We ran SevenNet-0+D3(BJ) (machine-learned potential) on SnMgPAs (Cc, No. 9) (remark: without LO-TO splitting) and found that its ω_max(Γ) is 353 cm-1.